First-principles data

We ran transition-state theory on ωB97M-V//r²SCAN+rVV10 on the reaction O-H* + Ru(dmbd)(CO)3 → O-Ru(CO)3(dmbd·H)* (Ru(dmbd)(CO)3 = tricarbonyl(2,3-dimethylbutadiene)ruthenium) on model SiOCH: methylated a-SiO$_2$, 2.8 Si-CH$_3$ nm⁻², 1.4 OH nm⁻² (1.45 nm² cell, gas at 10 Pa) (remark: r2SCAN+rVV10 missed its lab check on sticking probabilities; a lower path may exist; one patch of a glass that a learned potential made; the product can fall back, so it assumes a further step that takes 1 s; the slab may have a lower form) and found that its log10 of the net rate per site in s⁻¹, ignoring competing reactions (150 °C) is -8.7, its log10 of the net rate per site in s⁻¹, ignoring competing reactions (250 °C) is -9.1, its log10 of the net rate per site in s⁻¹, ignoring competing reactions (350 °C) is -10.1 and its log10 of the net rate per site in s⁻¹, ignoring competing reactions (450 °C) is -10.8.